{"formula": "K₂₇Li₅Si₃₂", "sg": "R3", "case": "no spin", "xc": "r2SCAN+rVV10", "density [g/cm3]": 1.73, "crystal binding energy relative to isolated atoms [eV atom⁻¹]": 3.09}